## BZT (barium zinc tantalate)
r2SCAN results
magnetic moment per atom: 0.00 μB/atom

## Mn6CoRu (space group Cmmm)
r2SCAN results
magnetic moment per atom: 1.11 μB/atom

## GdZnSbO (space group P4/nmm)
r2SCAN results
magnetic moment per atom: 0.00 μB/atom

## ZnTi4N3 (space group P63/mmc)
r2SCAN results
magnetic moment per atom: 0.00 μB/atom

## Ni3MnTe4 (space group P-3m1)
r2SCAN results
magnetic moment per atom: 0.41 μB/atom

## Ti3SnC2 MAX phase (space group P63/mmc)
r2SCAN results
magnetic moment per atom: 0.00 μB/atom

## Be2Ge2AsP3 (space group C2)
r2SCAN results
magnetic moment per atom: 0.00 μB/atom

## BaSi4O9 (space group P-6c2)
r2SCAN results
magnetic moment per atom: 0.00 μB/atom

## Ga4SiO8 (space group C2/m)
r2SCAN results
magnetic moment per atom: 0.00 μB/atom

## chalcopyrite zinc germanium phosphide (space group I-42d)
r2SCAN results
magnetic moment per atom: 0.00 μB/atom

## Ni4GaGe (space group Pmc2_1)
r²SCAN+rVV10 results
magnetic moment per atom: 0.00 μB/atom

## WSi (space group P2_13)
r2SCAN results
magnetic moment per atom: 0.00 μB/atom

## MnPtAl (space group P6_3/mmc)
r2SCAN results
magnetic moment per atom: 1.34 μB/atom

## Ba2HfO4 (space group I4/mmm)
r2SCAN results
magnetic moment per atom: 0.00 μB/atom

## NaUN2 (space group R-3m)
r2SCAN results
magnetic moment per atom: 0.00 μB/atom

## CaI2·2H2O (space group C2/m)
r²SCAN+rVV10 results
magnetic moment per atom: 0.00 μB/atom

## ordered TiGe1.5Si0.5 (space group Pmma)
r2SCAN results
magnetic moment per atom: 0.00 μB/atom

## CaZn2P2 (space group P-3m1)
r2SCAN results
magnetic moment per atom: 0.00 μB/atom

## NiCuAl (space group Cmcm)
r2SCAN results
magnetic moment per atom: 0.00 μB/atom

## chalcopyrite cadmium tin phosphide (space group I-42d)
r²SCAN+rVV10 results
magnetic moment per atom: 0.00 μB/atom

## AuZnAl (space group Fddd)
r2SCAN results
magnetic moment per atom: 0.00 μB/atom

## BaMg5Sb4 (space group P-3m1)
r2SCAN results
magnetic moment per atom: 0.00 μB/atom

## SrGeSe2 (space group Pmc2_1)
r²SCAN+rVV10 results
magnetic moment per atom: 0.00 μB/atom

## ScTa2C3 (space group Immm)
r2SCAN results
magnetic moment per atom: 0.00 μB/atom